Calculated properties

Task: estimate the HSE06 result for interstitial F in amorphous InGaZnO4 (at a site where it rests at charge -1 as a fluoride ion, with F bonded to Zn at 1.98 Å, Zn at 2.10 Å, Zn at 2.28 Å, Fermi level at the conduction band minimum, against ½F2) (remark: a learned potential made the glass; not checked against measurements; one site in one model).
Answer: formation energy of the defect in the -1 charge state -3.43 eV

Task: estimate the HSE06 (relaxed in HSE06) result for O interstitial in 2:1:2 (In:Ga:Zn) amorphous In-Ga-Zn oxide (where the defect of charge 0 is a peroxide species, first O coordinated to Ga at 1.88 Å and In at 2.24 Å, second to In at 2.19 and 2.24 Å, E<sub>F</sub> at the bottom of the conduction band, with respect to 1/2 O<sub>2</sub>) (remark: a learned potential made the glass; not checked against measurements, and a related check on crystals missed; one site in one model; includes a lasting rearrangement of the glass; a lower form of another sort isn't counted).
Answer: formation energy of the defect in the -1 charge state 0.60 eV

Task: estimate the RPBE//rev-vdW-DF2 result for HfH(cyclo[CCHCHCHCH])CpCl adsorbed on Hf/N-terminated HfN(100) (remark: the same calculation in rev-vdW-DF2 missed its lab check).
Answer: formation energy (reference phases: Hf(s), CH<sub>4</sub>(g), HCl(g), H<sub>2</sub>(g)) 8.64 eV

Q: What does RPBE//rev-vdW-DF2 give for cyclo[CCHCHCHCH] adsorbed on Sc/Si-terminated ScSi(010) (axes c < a < b) (remark: the same calculation in rev-vdW-DF2 missed its lab check)?
A: The energy of formation from CH<sub>4</sub>(g) and H<sub>2</sub>(g) is 6.09 eV.

Task: estimate the optB88-vdW//rev-vdW-DF2 result for CH3NC(CH2)NCH2 adsorbed on Al/Cu-terminated θ-CuAl2(101) (remark: the same calculation in rev-vdW-DF2 missed its lab check).
Answer: formation energy referenced to gas-phase CH<sub>4</sub>, NH<sub>3</sub> and H<sub>2</sub> 3.80 eV

Q: What does HSE06 give for substitutional Cl on the O site in amorphous Ga-Zn-O (Ga:Zn = 1:2) (mean over sites, E<sub>F</sub> = E<sub>c</sub>, versus ½Cl<sub>2</sub> and ½O<sub>2</sub>) (remark: a learned potential made the glass; not checked against measurements)?
A: The formation energy of the defect in the +1 charge state is 1.94 eV.

Task: estimate the optB88-vdW//rev-vdW-DF2 result for Rh(CH2CHCHCH2)Cp adsorbed on Rh(211) precovered with 1.7 (Cp) per nm² (A = 1.78 nm²) (remark: the same calculation in rev-vdW-DF2 missed its lab check on clean surfaces; the search may have missed a lower arrangement of the layer).
Answer: formation energy (against Rh(CH2CHCHCH2)Cp(g)) -2.72 eV and adsorption energy difference from the bare surface (positive if weaker) 1.07 eV

Task: estimate the r2SCAN result for a near-interface O_i at the GaN(1-100)/SiO<sub>2</sub> interface (0.5 Å into the amorphous SiO2 from interface 1, bonded to 2 Si at charge 0, Fermi level at the VBM of GaN, against O2 molecules) (remark: one site in one model; the defect moves or rebonds away from this site; not checked against measurements).
Answer: formation energy, charge state 0 -1.42 eV